{"compound": "reaction Mo((CH3)3CN)2(N(CH3)2)2(g) + 6 H2O2(g) → Mo(s) + 12 CO(g) + 21 H2(g) + 2 N2(g)", "method": "ωB97M-V with measured sublimation enthalpies", "remark": "this method missed its lab check", "reaction enthalpy at 298 K [eV]": -3.94}
{"compound": "the reaction Ru(PhEt)(chd)(g) + 11 O2(g) → Ru(s) + C6H6(g) + 8 CO2(g) + 6 H2O(g)", "system": "PhEt: ethylbenzene, chd: 1,3-cyclohexadiene", "method": "ωB97M(2) with measured sublimation enthalpies", "remark": "the same calculation in ωB97M-V missed its lab check", "reaction enthalpy at 298 K [eV]": -47.47}
{"compound": "reaction Rh(C2H4)2Cp(g) + 5 (CH3)2NNH2(g) → Rh(s) + 5 CH3NCH2(g) + 2 C2H4(g) + 5 HCN(g) + 15/2 H2(g)", "method": "ωB97M(2) with measured sublimation enthalpies", "remark": "the same calculation in ωB97M-V missed its lab check", "reaction enthalpy at 298 K [eV]": 6.29}